PBEsol predicts that 19H-SiC (P3m1) (+1.5% biaxial strain in the (11-20) plane) has a hole effective mass m$_h$* harmonically averaged over directions of 0.720 m_0, an E$_{strained}$ − E$_{unstrained}$ of 7.751 meV per atom and a mean in-plane stress (negative in compression) of 7.912 GPa. When unstrained SiC (phase not stated) is measured, the hole mass is 1 m_e (mean value).